Simulation summary

We ran HSE06 on rhombohedral ordered In$_{0.75}$Al$_{0.25}$P in R$\bar{3}$m, no. 166 (+3% uniaxial strain along [0001]) (remark: doubtful) and found that its density of states within about 0.2 eV of the Fermi level is 0.320 states/eV per atom. When monoclinic TaZrW$_{2}$C$_{4}$ in P2/m, no. 10 is calculated with PBEsol, the density of states within about 0.2 eV of the Fermi level is 0.334 states/eV per atom, the shear modulus (Hill average) is 216.8 GPa, the Young's modulus (Hill average) is 536.3 GPa, the Poisson's ratio (Hill average) is 0.237, the longitudinal speed of sound in a polycrystal is 6.928 km/s and the transverse speed of sound in a polycrystal is 4.069 km/s. We ran HSE06 on tetragonal Hf$_{3}$MoC$_{4}$ in I4/mmm, no. 139 and found that its density of states within about 0.2 eV of the Fermi level is 0.276 states/eV per atom. When hexagonal Zr$_{4}$HfSiN$_{2}$ in P$\bar{6}$m2, no. 187 (on the lattice of Ti4HfSiN2) is calculated with PBEsol, the density of states within about 0.2 eV of the Fermi level is 0.480 states/eV per atom, the shear modulus (Hill average) is 97.86 GPa, the Young's modulus (Hill average) is 265.7 GPa, the elastic constant C11 is 424.9 GPa, the elastic constant C12 is 267.9 GPa and the elastic constant C13 is 231.7 GPa. We ran OFR2 on 1T-PdSe2 in P-3m1 (+3.6% shear strain between [0001] and [1-100]) and found that its density of states within about 0.2 eV of the Fermi level is 0.397 states/eV per atom, its mean Fermi velocity is 5.347 10⁵ m/s, its energy relative to the unstrained cell is 1.675 meV/atom and its shear stress is 0.789 GPa. We ran r²SCAN on orthorhombic AlMo$_{5}$ in Cmmm, no. 65 (+1.5% biaxial strain in the (010) plane) and found that its density of states within about 0.2 eV of the Fermi level is 0.793 states/eV per atom, its energy relative to the unstrained cell is 7.523 meV/atom and its mean in-plane stress, positive in tension is 5.233 GPa. When tetragonal ThFe$_{2}$Si$_{2}$ in I4/mmm, no. 139 (-2.4% uniaxial strain along [100]) is calculated with r²SCAN, the density of states within about 0.2 eV of the Fermi level is 0.608 states/eV per atom, the energy relative to the unstrained cell is 6.134 meV/atom and the uniaxial stress, positive in tension is -5.234 GPa. When orthorhombic La$_{3}$RuAl in Fmmm, no. 69 is calculated with r²SCAN, the density of states within about 0.2 eV of the Fermi level is 0.669 states/eV per atom. When hexagonal CaAuAs in P$\bar{6}$2m, no. 189 is calculated with WC (remark: doubtful), the density of states within about 0.2 eV of the Fermi level is 0.116 states/eV per atom. When rhombohedral PdPt$_{2}$Sb$_{2}$ in R$\bar{3}$m, no. 166 (+2% uniaxial strain along [11-20], other dimensions held) is calculated with r²SCAN, the density of states within about 0.2 eV of the Fermi level is 0.364 states/eV per atom, the energy relative to the unstrained cell is 4.179 meV/atom and the uniaxial stress, positive in tension is 3.264 GPa. We ran r²SCAN on cubic InS in Pm$\bar{3}$m, no. 221 and found that its density of states within about 0.2 eV of the Fermi level is 0.231 states/eV per atom and its mean Fermi velocity is 11.34 10⁵ m/s. When orthorhombic Zr$_{2}$Ag$_{2}$In$_{3}$Sn in Fmmm, no. 69 is calculated with vdW-DF-cx, the density of states within about 0.2 eV of the Fermi level is 0.372 states/eV per atom. When tetragonal LaY$_{2}$Co$_{2}$B$_{2}$O$_{3}$ in I4/mmm, no. 139 (+1% biaxial strain in the (001) plane, other dimensions held) is calculated with rMS-RPBEl, the density of states within about 0.2 eV of the Fermi level is 0.292 states/eV per atom. We ran LDA on Zr4Hg in C2/m and found that its density of states within about 0.2 eV of the Fermi level is 1.071 states/eV per atom. We ran r²SCAN on orthorhombic Ni$_{3}$AuCu$_{2}$Sn$_{2}$ in Amm2, no. 38 (+3% uniaxial strain along [001]) and found that its density of states within about 0.2 eV of the Fermi level is 0.530 states/eV per atom, its energy relative to the unstrained cell is 3.750 meV/atom and its uniaxial stress, positive in tension is 2.938 GPa. We ran HSE06 on orthorhombic ordered Sn$_{0.5}$Ge$_{2.5}$Pb in Pmm2, no. 25 (-1.5% uniaxial strain along [001]) and found that its density of states within about 0.2 eV of the Fermi level is 0.082 states/eV per atom. We ran PBEsol on monoclinic In$_{2}$BiSb in P2$_{1}$/m, no. 11 (+1.5% biaxial strain in the (100) plane, other dimensions held) (remark: doubtful) and found that its density of states within about 0.2 eV of the Fermi level is 0.346 states/eV per atom and its energy relative to the unstrained cell is 4.148 meV/atom. When trigonal Si$_{2}$Te$_{3}$ in P$\bar{3}$1m, no. 162 (+2.25% shear strain between [1-100] and [11-20]) is calculated with LDA, the density of states within about 0.2 eV of the Fermi level is 0.372 states/eV per atom. When CsPtF6 in R-3m (-2% uniaxial strain along [1-100]) is calculated with PBEsol (remark: doubtful: this method may have relaxed the cell to another structure than the given one), the density of states within about 0.2 eV of the Fermi level is 1.633 states/eV per atom, the energy relative to the unstrained cell is 0.899 meV/atom and the uniaxial stress, positive in tension is -0.551 GPa. We ran rVV10 on tetragonal V$_{5}$Te$_{2}$ in I4/mmm, no. 139 (on the lattice of V5Se2) and found that its density of states within about 0.2 eV of the Fermi level is 0.949 states/eV per atom. We ran mBEEF on HfPdNi2Si4 in Pm (+2.4% uniaxial strain along [001], other dimensions held) and found that its density of states within about 0.2 eV of the Fermi level is 0.436 states/eV per atom. When cubic Pd$_{4}$CuIn in F$\bar{4}$3m, no. 216 (on the lattice of Ni4CuIn) is calculated with PBEsol, the density of states within about 0.2 eV of the Fermi level is 0.398 states/eV per atom. When tetragonal Mg$_{3}$Au$_{4}$Al in I4/mmm, no. 139 is calculated with WC, the density of states within about 0.2 eV of the Fermi level is 0.252 states/eV per atom. We ran r²SCAN on rhombohedral Ta$_{2}$W$_{4}$Mo in R$\bar{3}$m, no. 166 (+2.4% uniaxial strain along [0001], other dimensions held) and found that its density of states within about 0.2 eV of the Fermi level is 0.344 states/eV per atom, its energy relative to the unstrained cell is 10.31 meV/atom and its uniaxial stress, positive in tension is 8.384 GPa. When orthorhombic IrCoZn$_{6}$ in Pmm2, no. 25 is calculated with HSE06, the density of states within about 0.2 eV of the Fermi level is 0.351 states/eV per atom. When orthorhombic Cr$_{3}$C$_{2}$ in Cmcm, no. 63 (+2% biaxial strain in the (001) plane) is calculated with HSE06, the density of states within about 0.2 eV of the Fermi level is 0.424 states/eV per atom, the energy relative to the unstrained cell is 13.59 meV/atom and the mean in-plane stress, positive in tension is 12.05 GPa. We ran r²SCAN on trigonal WSn$_{4}$C$_{5}$ in P3m1, no. 156 and found that its density of states within about 0.2 eV of the Fermi level is 0.216 states/eV per atom. When trigonal Al$_{3}$CoNi in P3m1, no. 156 is calculated with LDA, the density of states within about 0.2 eV of the Fermi level is 0.531 states/eV per atom. When Sr2FeCuP2 in P-6m2 is calculated with PBEsol (remark: not the ground state), the density of states within about 0.2 eV of the Fermi level is 0.778 states/eV per atom, the spin polarisation near the Fermi level is -67.35 %, the shear modulus (Hill average) is 39.70 GPa, the Young's modulus (Hill average) is 100.3 GPa, the elastic constant C11 is 133.7 GPa and the elastic constant C12 is 44.65 GPa. We ran LDA on monoclinic Bi$_{4}$As$_{3}$Se in Pm, no. 6 and found that its density of states within about 0.2 eV of the Fermi level is 0.399 states/eV per atom. When cubic MoCr$_{4}$Al in F$\bar{4}$3m, no. 216 (-0.75% uniaxial strain along [110]) is calculated with PBEsol, the density of states within about 0.2 eV of the Fermi level is 0.622 states/eV per atom, the energy relative to the unstrained cell is 0.641 meV/atom and the uniaxial stress, positive in tension is -2.186 GPa. When tetragonal Hf$_{2}$RhAu$_{3}$ in P4mm, no. 99 is calculated with LDA, the density of states within about 0.2 eV of the Fermi level is 0.463 states/eV per atom.